{"formula": "LaMoNAs", "sg": "P4/nmm", "xc": "r²SCAN+SOC", "density of states within about 0.2 eV of the Fermi energy [states/eV per atom]": 0.582}
{"formula": "HfAu4", "sg": "I4/m", "case": "uniaxially strained by +0.5% along [001]", "xc": "r²SCAN", "density of states within about 0.2 eV of the Fermi energy [states/eV per atom]": 0.261}
{"formula": "Ta4WCr", "sg": "P4/mmm", "xc": "optB86b-vdW+SOC", "density of states within about 0.2 eV of the Fermi energy [states/eV per atom]": 1.064}
{"formula": "SrAg2Si2", "sg": "I4/mmm", "case": "lattice fixed to that of SrAg2Zn2", "xc": "WC", "density of states within about 0.2 eV of the Fermi energy [states/eV per atom]": 0.378}
{"formula": "NbTi2Ru", "sg": "P4/mmm", "xc": "WC+SOC", "density of states within about 0.2 eV of the Fermi energy [states/eV per atom]": 0.888, "Fermi-surface average of vF [10⁵ m/s]": 3.845}
{"formula": "HfAuPtZn", "sg": "F-43m", "xc": "HSE06", "density of states within about 0.2 eV of the Fermi energy [states/eV per atom]": 0.389, "Fermi-surface average of vF [10⁵ m/s]": 8.377, "G_VRH [GPa]": 17.02, "polycrystalline Young's modulus (Hill) [GPa]": 49.36, "Poisson's ratio (Hill)": 0.450, "aggregate compressional wave velocity VP [km s⁻¹]": 3.477}
{"formula": "Nb2PtPd", "sg": "P4/mmm", "xc": "r²SCAN", "density of states within about 0.2 eV of the Fermi energy [states/eV per atom]": 0.674, "direction-averaged ωp [eV]": 6.559, "Drude ħω_p (ab-plane component) [eV]": 6.570, "unscreened plasma frequency along c [eV]": 6.537, "product of resistivity and electron mean free path, averaged over directions [10⁻¹⁶ Ω m²]": 7.981, "resistivity–mean free path product in the basal plane [10⁻¹⁶ Ω m²]": 7.852}
{"formula": "Pt2Si", "sg": "P-62m", "xc": "HSE06", "density of states within about 0.2 eV of the Fermi energy [states/eV per atom]": 0.158}
{"formula": "V2TiSiC4", "sg": "P3m1", "case": "uniaxially strained by +2.25% along [0001]", "xc": "LDA", "density of states within about 0.2 eV of the Fermi energy [states/eV per atom]": 0.564, "strain energy [meV/atom]": 4.387, "axial stress under uniaxial loading (tensile positive) [GPa]": 5.708}
{"formula": "Ti3MoN4", "sg": "P-6m2", "xc": "SOGGA11", "density of states within about 0.2 eV of the Fermi energy [states/eV per atom]": 0.695}
{"formula": "InSc3N2As2", "sg": "P3m1", "xc": "r²SCAN-L", "density of states within about 0.2 eV of the Fermi energy [states/eV per atom]": 0.503}
{"formula": "BaAl", "sg": "Pm-3m", "case": "on the lattice of BaMg", "xc": "PBEsol", "density of states within about 0.2 eV of the Fermi energy [states/eV per atom]": 0.933, "Fermi-surface average of vF [10⁵ m/s]": 4.466}
{"formula": "Nb3Rh", "sg": "Fm-3m", "xc": "r²SCAN", "density of states within about 0.2 eV of the Fermi energy [states/eV per atom]": 0.602, "Fermi-surface average of vF [10⁵ m/s]": 3.907, "direction-averaged ωp [eV]": 4.320, "product of resistivity and electron mean free path, averaged over directions [10⁻¹⁶ Ω m²]": 13.05}
{"formula": "MgLaCuZn", "sg": "F-43m", "xc": "WC", "density of states within about 0.2 eV of the Fermi energy [states/eV per atom]": 0.480, "Fermi-surface average of vF [10⁵ m/s]": 4.453}
{"formula": "LaRhAs", "sg": "I41md", "xc": "HISS", "density of states within about 0.2 eV of the Fermi energy [states/eV per atom]": 0.373}
{"formula": "CrB-type tantalum monoboride", "case": "uniaxially strained by +1.5% along [001], zero transverse strain", "xc": "PBEsol+SOC", "density of states within about 0.2 eV of the Fermi energy [states/eV per atom]": 0.202, "Fermi-surface average of vF [10⁵ m/s]": 5.930}